Calculated properties

gas-phase dissociative ionization e⁻ + RhMeCl2 → RhMeCl⁺ + Cl + 2 e⁻ by ωB97M-V//ωB97X-D3(BJ) (remark: not checked against measurements; a ground state's spin is unsure) => thermodynamic threshold (T = 0 K) 11.64 eV
gas-phase dissociation c-C4H2F4⁻ → C4HF4 (SMILES FC1(F)[C]=CC1(F)F) + H⁻, parent molecule: 3,3,4,4-tetrafluorocyclobutene by ωB97M-V//ωB97X-D3(BJ) (remark: not checked against measurements) => dissociation energy at 0 K 4.28 eV
oxygen vacancy in Pt(111)/amorphous ZrO2/Pt(111) capacitor stack, in a-ZrO2, 9.6 Å from the outermost atomic plane of the electrode at interface 1, coordinated by 4 Zr, 9.9×10¹³ cm⁻² by LAK (remark: one site in one model; includes a wider rearrangement of the stack; a lone defect's would differ; run without spin; not checked against measurements) => formation energy with the electron reservoir at the electrode Fermi level and O2 molecules as the atomic reservoir 2.56 eV, energy to transfer this site's O into an inner interstitial site of the electrode (negative if energetically favourable) 3.45 eV, reaction energy for moving this site's oxygen atom to the nearer interface (negative = exothermic) 1.22 eV
a free-standing (001) film of 4 cation layers cut from polar orthorhombic (Pca21) ZrO2, polar axis c, bare, faces named by its polarization as cut by HSE06 on r2SCAN+rVV10 geometries (remark: not checked against measurements) => energy of the uncleaved crystal above the bulk monoclinic phase (space group P21/c) 62.7 meV per cation
β-Si3N4 [P63/m], interstitial Au, charge 0, spin 1/2, about C3h symmetry, nucleus: Si with 4 N at 1.73 Å, 6.06 Å from the atom with the most spin, mean of 6 alike by hybrid DFT (HSE06) => ∫(ρ↑ − ρ↓) dV over the atom's Voronoi cell 0.000 electrons
amorphous In-Ga-Zn-O (In:Ga:Zn = 2:2:1), Zn atom (bonded to 4 O; 3.15 Å from the defect) at interstitial H (charge -1; as H on metal; nearest metals In at 1.9 Å, In at 2.0 Å, Zn at 2.5 Å, Ga at 2.7 Å and Zn at 3.1 Å) by LAK on r2SCAN geometries (remark: such values missed their lab check; a learned potential made the glass; usually not the lowest form at this charge; includes a lasting rearrangement of the glass) => ⁶⁷Zn C_Q 20.7 MHz
Si(001)-(2×1):H surface (termination intact outside the sites involved), band of the umbrella of CH3 bonded to Ge (one mode per cell) at the reacting site after the step SiH3CH3(g) → SiH3* + CH3* (at neighbouring atoms of two dimers in one row (bare Ge and bare Ge)), 2.4 nm² per periodic cell by rev-vdW-DF2 (remark: the product may have lower forms) => harmonic normal-mode frequency 1200 1/cm
bare Cu(111), surface Cu atom (bonded to 9 Cu, and to N of the adsorbate; 0.1 Å above the adsorbate-free surface's top heavy atom; one of 2 alike) beside intact adsorbed Me2NNH2, coverage 1.14 per nm² by r2SCAN+rVV10 => Cu-Cu bond length (min) 2.51 Å, length of the longest copper–copper bond 2.59 Å, Cu–N bond length to the adsorbate 2.22 Å